Simulation summary

Formula, Theory, Result
orthorhombic BaZnF4(010)/hexagonal InGaO3(11-20), r2SCAN+rVV10 with HSE06 band edges, valence band offset Ev(BaZnF4) − Ev(InGaO3) -2.23 eV; conduction band offset Ec(BaZnF4) − Ec(InGaO3) 1.64 eV
"Fm-3m Na2S(110) on Fm-3m KCl(100), fit 2", r2SCAN+rVV10 with HSE06 band edges, valence band offset Ev(Na2S) − Ev(KCl) 1.89 eV; conduction band offset Ec(Na2S) − Ec(KCl) -1.12 eV
"orthorhombic Sr2Ta2O7(010)/cubic SrTiO3(100), coincidence cell 2", r2SCAN+rVV10 with HSE06 band edges, valence band offset Ev(Sr2Ta2O7) − Ev(SrTiO3) -0.869 eV; conduction band offset Ec(Sr2Ta2O7) − Ec(SrTiO3) 0.153 eV
P63mc GaN(10-10) on Pnma Zr3N4(100), r2SCAN+rVV10 with HSE06 band edges, valence band offset Ev(GaN) − Ev(Zr3N4) -1.10 eV; conduction band offset Ec(GaN) − Ec(Zr3N4) 0.143 eV
monoclinic Lu2SiO5(20-1)/monoclinic Y2SiO5(20-1), r2SCAN+rVV10 with HSE06 band edges, valence band offset Ev(Lu2SiO5) − Ev(Y2SiO5) 0.147 eV; conduction band offset Ec(Lu2SiO5) − Ec(Y2SiO5) 0.103 eV
orthorhombic Zn2SnO4(100) [spinel (110)]/tetragonal HfO2(100), r2SCAN+rVV10 with HSE06 band edges, valence band offset Ev(Zn2SnO4) − Ev(HfO2) 0.811 eV; conduction band offset Ec(Zn2SnO4) − Ec(HfO2) -2.68 eV
cubic Li2S(110)/monoclinic Ga2Se3(010), r2SCAN+rVV10 with HSE06 band edges, valence band offset Ev(Li2S) − Ev(Ga2Se3) -0.960 eV; conduction band offset Ec(Li2S) − Ec(Ga2Se3) 1.31 eV
hexagonal MoS2(0001)/trigonal HfSe2(0001), r2SCAN+rVV10 with HSE06 band edges, valence band offset Ev(MoS2) − Ev(HfSe2) 0.0336 eV; conduction band offset Ec(MoS2) − Ec(HfSe2) 0.481 eV
trigonal AlPO4(0001)/rhombohedral IrF3(0001), r2SCAN+rVV10 with HSE06 band edges, valence band offset Ev(AlPO4) − Ev(IrF3) -2.36 eV; conduction band offset Ec(AlPO4) − Ec(IrF3) 2.25 eV
hexagonal WS2(0001)/rhombohedral Te4O9(0001), r2SCAN+rVV10 with HSE06 band edges, valence band offset Ev(WS2) − Ev(Te4O9) 2.16 eV; conduction band offset Ec(WS2) − Ec(Te4O9) 0.0419 eV
cubic KBr(100)/rock-salt LiH(100), r2SCAN+rVV10 with HSE06 band edges, valence band offset Ev(KBr) − Ev(LiH) -1.29 eV; conduction band offset Ec(KBr) − Ec(LiH) 0.263 eV
cubic KCl(100)/orthorhombic YCuS2(100), r2SCAN+rVV10 with HSE06 band edges, valence band offset Ev(KCl) − Ev(YCuS2) -2.32 eV; conduction band offset Ec(KCl) − Ec(YCuS2) 1.62 eV
R-3c AlF3(01-12) on Pbca HfO2(001), r2SCAN+rVV10 with HSE06 band edges, valence band offset Ev(AlF3) − Ev(HfO2) -3.32 eV; conduction band offset Ec(AlF3) − Ec(HfO2) 1.42 eV
cubic NaCl(110)/tetragonal SrAu2O4(110), r2SCAN+rVV10 with HSE06 band edges, valence band offset Ev(NaCl) − Ev(SrAu2O4) -1.43 eV; conduction band offset Ec(NaCl) − Ec(SrAu2O4) 2.13 eV
hexagonal ZnO(10-10)/cubic CaO(100), r2SCAN+rVV10 with HSE06 band edges, valence band offset Ev(ZnO) − Ev(CaO) -0.0888 eV; conduction band offset Ec(ZnO) − Ec(CaO) -2.88 eV